Calculated properties

As measured, bulk CdS (P63mc) has a band gap of 2.42 eV (bulk). The (11-20) surface of CdS [R3m] (10.3 Å film) was studied in HSEsol, where its theoretical smallest direct gap equals 2.521 eV.

Hf2Pt2S3Se5 [Cm] was studied in HSE06+D3, where its theoretical smallest direct gap equals 1.264 eV.

Within LDA, the (11-20) surface of trigonal KNaTeBr6 [P312, no. 149] (7.3 Å film) is found to have a theoretical smallest direct gap of 2.028 eV.

Within HSE, the (0 1 0) surface of monoclinic BiSO3F [P2_1/m, no. 11] (14.2 Å film) is found to have a theoretical smallest direct gap of 4.287 eV.